Computed values

r2SCAN+D3(BJ)-ATM run on Zr10Mo10B2C13 in P1, far pair (remark: doubtful: the cells may differ in a second way, such as a distortion that only some of them made, so their differences needn't come from the stated change) finished: E(pair) − E(isolated defects) = 0.313 eV
r2SCAN+D3(BJ) run on Y7AuO12 in C2/c, two solute atoms far from each other (remark: doubtful: it includes the strain energy of another functional's geometry) finished: E(pair) − E(isolated defects) = 0.009 eV
PBEsol run on Li3Ta3O8N in P1, middle pair (remark: doubtful: the reference from which the result counts may be unsound) finished: E(pair) − E(isolated defects) = -1.520 eV
PET-MAD-S 1.6 (machine-learned potential) run on ZrSc7Pt4Zn2 in C2/m, near configuration finished: E(pair) − E(isolated defects) = 0.003 eV
r2SCAN run on Sr4Pd6Cu2SnSb7 in Imm2, far pair (remark: doubtful: the cells may differ in a second way, such as a distortion that only some of them made, so their differences needn't come from the stated change) finished: E(pair) − E(isolated defects) = -0.054 eV
HSE06 run on Ag9Cu9Al16In2 in Cm, two solute atoms far from each other (remark: doubtful: it includes the strain energy of another functional's geometry) finished: E(pair) − E(isolated defects) = -0.079 eV
r2SCAN+rVV10 run on Ca2Rh2In7Sn in Pmm2, intermediate pair (remark: doubtful: the cell, or its vacuum, may be too small for this result) finished: E(pair) − E(isolated defects) = 0.149 eV
MACE-MPA-0 (machine-learned potential) run on Cd2Al7GeAs8S2 in Pm, close pair (remark: doubtful: a label or description may not fit the structure that was computed) finished: E(pair) − E(isolated defects) = 0.378 eV
WC run on Zr7TaAu2C4As2 in P3m1, middle pair (remark: doubtful: it includes the strain energy of another functional's geometry) finished: E(pair) − E(isolated defects) = 0.031 eV
PET-MAD-S 1.6 (machine-learned potential) run on TiV13Co2 in Cm, two solute atoms far from each other (remark: doubtful: the cells may differ in a second way, such as a distortion that only some of them made, so their differences needn't come from the stated change) finished: E(pair) − E(isolated defects) = -0.358 eV
r2SCAN+SOC run on ordered Ga3.5Al3.5O6F in R-3, two solute atoms far from each other (remark: doubtful: it includes the strain energy of another functional's geometry) finished: E(pair) − E(isolated defects) = 0.312 eV
PBEsol run on Sc2Cu2Hf2AsS7 in P21/m, middle pair (remark: doubtful: the cell, or its vacuum, may be too small for this result) finished: E(pair) − E(isolated defects) = -0.189 eV
BEEF-vdW run on Sr4CaB3PN5 in Pm, intermediate pair (remark: doubtful: it includes the strain energy of another functional's geometry) finished: E(pair) − E(isolated defects) = -1.133 eV
r2SCAN run on Zn4AuP7 in P1, near configuration (remark: doubtful: the reference from which the result counts may be unsound) finished: E(pair) − E(isolated defects) = -0.696 eV
MACE-MPA-0 (machine-learned potential) run on Ga9TeSe5S3 in P3, two solute atoms far from each other (remark: doubtful: it includes the strain energy of another functional's geometry) finished: E(pair) − E(isolated defects) = -0.146 eV
r2SCAN run on Ta5MoIr6 in Cm, near configuration (remark: doubtful: the reference from which the result counts may be unsound) finished: E(pair) − E(isolated defects) = 0.116 eV
r2SCAN run on ScAg5O9 in P1, intermediate pair finished: E(pair) − E(isolated defects) = -0.068 eV
r2SCAN run on Ba2ZnSi2SO6 in P1, middle pair finished: E(pair) − E(isolated defects) = -0.068 eV
MACE-MPA-0 (machine-learned potential) run on BaSr5TiO8 in P4/mmm, intermediate pair finished: E(pair) − E(isolated defects) = -0.009 eV
PET-OMat-S (machine-learned potential) run on Y2Pd6PS7 in I222, intermediate pair finished: E(pair) − E(isolated defects) = 0.144 eV
MS0 run on Pb6SnPTe6 in P1, close pair (remark: doubtful: it includes the strain energy of another functional's geometry) finished: E(pair) − E(isolated defects) = 0.076 eV
rev-vdW-DF2 run on La3Rh18Ga2Si10 in C2, intermediate pair (remark: doubtful: it includes the strain energy of another functional's geometry) finished: E(pair) − E(isolated defects) = 0.012 eV
PBEsol run on Mg2Zn4S5N in Cm, middle pair finished: E(pair) − E(isolated defects) = -0.190 eV
r2SCAN run on ScTi7In2C4P2 in Aem2, two solute atoms far from each other (remark: doubtful: the cell, or its vacuum, may be too small for this result) finished: E(pair) − E(isolated defects) = -0.042 eV